At the GGA-PBEsol level, the (10-10) surface of NbNi2 (space group P63/mmc) (12.3 Å film) shows a surface energy per unit area of 2.65 J m-2.